First-principles data

substrate-free film of 7 cation layers cut parallel to (0001) from a wurtzite-type GaN crystal (P63mc), 2×2 cell, 3 pairs of OH⁻ (+ face) and H⁺ (− face), 1 Ga → Al per 35 Å² cell, dopants mid-film in the middle layers / LDA on r2SCAN+rVV10 geometries (remark: not checked against measurements) / solution energy (taking up wurtzite AlN and giving off wurtzite GaN) 0.067 eV per Al
freestanding (111)-oriented monoclinic ZrO2 (P21/c) thin film with a thickness of 6 cation layers, 2 substitutional Al (Zr site, second cation layer) and 1 V_O per 49 Å² supercell, clean slab / LDA on r2SCAN+rVV10 geometries (remark: not checked against measurements) / energy of solution with corundum consumed and monoclinic ZrO2 released 1.256 eV per Al / ΔE_vac(doped) − ΔE_vac(undoped) with ΔE_vac taken as dopant-side face minus far face -0.14 eV
freestanding (111)-oriented monoclinic HfO2 (P21/c) thin film with a thickness of 6 cation layers, bare, doped with 1 Al for Hf and 1 interstitial H per 49 Å² cell, dopants in the middle layers / PBEsol on r2SCAN+rVV10 geometries (remark: not checked against measurements) / solution energy (corundum and H2O consumed, monoclinic HfO2 formed) 0.998 eV per Al / absolute change on doping in the vacuum-level difference between the two faces 0.18 eV